Simulation summary

Crystal  System  Method  Minimum nonbonded H(ads)···Si(surf) distance [Å]  Largest Si-H bond length change upon adsorption [Å]
SiH₃-adsorbed α-quartz SiO₂ (0001) surface, 9.7 geminal silanol groups/nm²  coverage 0.70 per nm², intact  r2SCAN+rVV10  3.12  0.001